HSE06 ΔSCF on r²SCAN geometries gives a Ga atom (neighbours O at 1.83, 1.85 and 1.85 Å; H at 1.71 Å; nearest metal In at 2.95 Å; 1.71 Å from the defect) at an O vacancy holding one H (charge +1; as H on metal; the missing O was bonded to 2 In, 1 Ga and 1 Zn; nearest metals Ga at 2.0 Å, In at 2.0 Å, In at 2.5 Å, Zn at 2.8 Å and Zn at 3.5 Å) in underdense amorphous InGaZnO4 of density 4.75 g/cm³ (remark: not checked against measurements; a learned potential made the glass; without the cell's charged background, about 0.2 eV higher per unit of positive charge) a Ga 2p BE shift vs. mean Ga BE of the defect-free film of 0.54 eV.